Simulation summary

According to DFT (r2SCAN), Ga<sub>8</sub>Co<sub>4</sub>Y [I4/mmm] has an Y 4d projected DOS at the Fermi level (states/eV per Y atom) of 0.44, a Co 3d projected DOS at the Fermi level (states/eV per Co atom) of 0.91, a Ga 4s projected DOS at the Fermi level (states/eV per Ga atom) of 0.033 and a Ga 4p projected DOS at the Fermi level (states/eV per Ga atom) of 0.17.